Q: What does r²SCAN give for Mg2Y3Sn [P-3m1, No. 164] ((0001) biaxial strain, ε = +2.4%)?
A: The unit cell dimension a is 5.448 Å, the cell parameter along the c axis is 6.500 Å, the mass density is 4.314 g/cc, the average distance from each atom to its closest neighbor is 3.187 Å, the distance from yttrium to the closest atom in its first coordination shell is 3.156 Å and the distance from Y to its farthest first-shell neighbor is 3.853 Å.

Q: What does optB88-vdW give for CdI2-type SiS2 [P-3m1]?
A: The isotropic shear modulus μ (Hill approximation) is 32.75 GPa, the VRH-averaged elastic modulus E is 80.24 GPa, the elastic stiffness constant C11 is 197.8 GPa, the elastic stiffness constant C12 is 44.30 GPa and the elastic stiffness constant C13 is 10.96 GPa.

Task: estimate the GGA-PBEsol result for MnFeCoPd [I-4m2] (remark: not the ground state; without LO-TO splitting).
Answer: maximum zone-center phonon frequency (no LO-TO splitting) 284 cm⁻¹

Q: What does LAK give for monoclinic Ba2BiSbO6 (remark: doubtful)?
A: The average electron effective mass is 0.36 m₀.

Task: estimate the r²SCAN result for BaPbAu2As2 [P-3m1, No. 164] ((11-20) biaxial strain, ε = -0.8%).
Answer: unit cell dimension a 4.470 Å, cell parameter along the c axis 8.696 Å, mass density 9.734 g/cc, average distance from each atom to its closest neighbor 2.826 Å, distance from gold to the closest atom in its first coordination shell 2.595 Å and distance from Au to its farthest first-shell neighbor 2.603 Å

Q: What does MACE-MPA-0 (machine-learned potential) give for Ti5Al2C3 MAX phase?
A: The mean atomic volume is 13 A^3/atom.

Q: What does HSE06 give for Ba2CuAgSb2 [P-6m2] (-2% uniaxial strain along [11-20])?
A: The mean atomic volume is 31 A^3/atom.

Q: What does LDA give for VAg8 [I4/mmm, No. 139] (FM)?
A: The electronic density of states near the Fermi level (within about 0.4 eV) is 0.655 states/eV per atom, the electron spin polarization in an energy window around E_F is 42.64 % and the maximum site-projected spin moment is 2.389 μ_B.

Q: What does HSE06+D3(BJ) give for CS14 [R-3m] (at 1.5 GPa) (remark: doubtful)?
A: The average electron effective mass is 1.38 m₀.

Q: What does r²SCAN give for CaNiO [P42/mmc] (on the lattice of CaNiN)?
A: The net magnetization is 0.0 Bohr magnetons per atom.

Task: estimate the GGA-PBEsol result for ScO2 [C2/m, No. 12] ((001) biaxial strain, ε = -1.2%).
Answer: average electron effective mass 1.49 m₀

Q: What does MVS give for MgSnF6 [P-31c, No. 163] (remark: doubtful)?
A: The harmonic mean of the directional hole effective masses is 5.979 m₀.

Q: What does PET-OMat-S (machine-learned potential) give for TiMoGe [Pnma, No. 62] (uniaxial strain ε = -1% along [010])?
A: The total energy per atom referenced to zero strain is 0.711 meV atom⁻¹ and the applied uniaxial stress (σ > 0 for tension) is -1.408 GPa.

Task: estimate the MACE-MPA-0 (machine-learned potential) result for MoC [F-43m, No. 216].
Answer: bulk modulus 154 GPa

Task: estimate the GGA-PBEsol result for matlockite-type BaFCl.
Answer: ε(0) 9

Q: What does PET-OMat-S (machine-learned potential) give for Co4Cu3 [I4/mmm, No. 139]?
A: The min. optical phonon freq. at Γ (imag. as negative) is 83.95 cm⁻¹.